Task: estimate the r²SCAN result for O8 Ta1 Ti2 V1 [Pmmm].
Answer: energy of formation -3.09 eV/atom

Task: estimate the PBE+U result for Mn1 O7 Y2 Zn2 [P-42_1m].
Answer: energy of formation -2.56 eV/atom

Task: estimate the PBE result for F1 Hf1 N1 [F-43m] (remark: doubtful: it includes the strain energy of another functional's geometry).
Answer: energy of formation -2.32 eV/atom

Q: What does MS2 give for Co6 Ge3 Si3 Zr1 [P-6m2] (remark: doubtful: it includes the strain energy of another functional's geometry)?
A: The energy of formation is -0.47 eV/atom.

Q: What does LDA give for Mo3 Nb1 Se2 Te6 [Cm] (remark: doubtful: it includes the strain energy of another functional's geometry)?
A: The energy of formation is -0.42 eV/atom.

Task: estimate the SCAN result for Ge1 Sb2 Se2 Te2 [Imm2] (remark: doubtful: it includes the strain energy of another functional's geometry).
Answer: energy of formation -0.06 eV/atom

Task: estimate the PBE result for Fe3 Ge1 Nb3 Si5 [Immm].
Answer: energy of formation -0.54 eV/atom

Q: What does r²SCAN give for Li1 O4 V2 [P2/m] (remark: doubtful: it includes the strain energy of another functional's geometry)?
A: The energy of formation is -2.55 eV/atom.